| formula | system | theory | remark | result |
|---|---|---|---|---|
| (2×1)-reconstructed Si(100) with one Br on every dimer atom after Br→F exchange of 6.8 per nm² | reaction Br(surface) + HF(g) → F(surface) + HBr(g), simulation cell with a 1.18 nm² cross-section parallel to the surface | r²SCAN+rVV10 | this method missed its lab check on metals | mean reaction energy (from zero up to this coverage) -0.12 eV; mean reaction energy (from 5.1 per nm² up to this coverage) -0.09 eV |
| 4H-SiC(000-1) slab whose top C atoms each carry one H, after adsorbing 6.1 HF per nm² | reaction HF(g) → HF(surface, split or whole), simulation cell with a 0.98 nm² cross-section parallel to the surface | RPA@PBEsol//r²SCAN+rVV10 | r2SCAN+rVV10 missed its lab check on metals; a rebuilt layer, which a real surface needn't reach; on the hexagonally stacked one of this polytype's two terraces | mean reaction energy (from zero up to this coverage) -1.14 eV |
| α-quartz SiO2(0001) with 9.7 F per nm², after adsorbing 5.6 HF per nm² | reaction HF(g) → HF(surface, split or whole), 1.44 nm² cell | rev-vdW-DF2//r²SCAN+rVV10 | not checked against measurements; a rebuilt layer, which a real surface needn't reach | mean reaction energy (from zero up to this coverage) -0.53 eV; mean reaction energy (from 4.2 per nm² up to this coverage) -0.55 eV |
| initially clean ZrN(100) after adsorption of 14.3 Br atoms per nm² | reaction HBr(g) → Br(surface) + 1/2 H2(g), simulation cell with a 0.84 nm² cross-section parallel to the surface | RPBE//r²SCAN+rVV10 | not checked against measurements; a rebuilt layer, which a real surface needn't reach; its electronic state is in doubt | mean reaction energy (from zero up to this coverage) -0.95 eV |
| Ge(110), with one H on each top Ge atom, after replacing 2.2 H per nm² by Cl | reaction H(surface) + HCl(g) → Cl(surface) + H2(g), 1.36 nm² cell | RPBE//r²SCAN+rVV10 | r2SCAN+rVV10 missed its lab check on metals | mean reaction energy (from zero up to this coverage) -0.47 eV; mean reaction energy (from 0.7 per nm² up to this coverage) -0.45 eV |
| reorganized form of the bare monoclinic ZrO₂ (001) facet after removal of 0.9 O/nm² and addition of 2 Br in place of each | reaction O(surface) + Br2(g) → 2 Br(surface) + 1/2 O2(g), simulation cell with a 1.07 nm² cross-section parallel to the surface | HSE06//r²SCAN+rVV10 | not checked against measurements | mean reaction energy (from zero up to this coverage) -1.08 eV |
| initially bare Ag(111), after adsorbing 20.8 O per nm² | reaction 1/2 O2(g) → O(surface), 0.86 nm² cell | RPBE//r²SCAN+rVV10 | r2SCAN+rVV10 missed its lab check; a rebuilt layer, which a real surface needn't reach; the slab may be too thin | mean reaction energy (from zero up to this coverage) 0.04 eV; mean reaction energy (from 13.9 per nm² up to this coverage) 0.11 eV |
| O/Rh(111) with 8.0 O atoms nm⁻² adsorbed on the originally clean surface | reaction 1/2 O2(g) → O(surface), simulation cell with a 0.75 nm² cross-section parallel to the surface | RPBE//r²SCAN+rVV10 | r2SCAN+rVV10 missed its lab check; r2SCAN+rVV10's magnetism here may be an artefact | mean reaction energy (from zero up to this coverage) -1.38 eV; mean reaction energy (from 5.4 per nm² up to this coverage) -0.97 eV |